DFT results

Calculations on IrAg7 (Fm-3m) with BEEF-vdW (remark: without LO-TO splitting) yield a highest Γ-point phonon frequency of 170 1/cm.

Calculations on Ag1 Pt4 (I4/m, no. 87) with MACE-MPA-0 (machine-learned potential) (remark: without LO-TO splitting) yield a highest Γ-point phonon frequency of 170 1/cm.